potassium scandium titanium oxide KScTi2O6 [C2/c, #15], (0 0 1) slab, t_film = 11.7 Å; HISS; VBM depth below vacuum 7.6 eV
ZrSnSe4 [P21/m], sheet, 1 layer; r2SCAN+rVV10; VBM depth below vacuum 6.2 eV
AsS2 [C2, #5], 2D form, 2 monolayers; rVV10 (remark: doubtful: the cells may differ in a second way, such as a distortion that only some of them made, so their differences needn't come from the stated change); VBM depth below vacuum 5.6 eV
ordered Sn0.5Ge0.5Se0.5Te0.5(0 1 0) surface [Cc, #9], t_film = 4.2 Å; HSE; VBM depth below vacuum 5.0 eV